Calculations on AlRh2Zn (Fm-3m) with DFT (r2SCAN) yield a modulus of rigidity of 106 GPa and an elastic modulus of 272 GPa.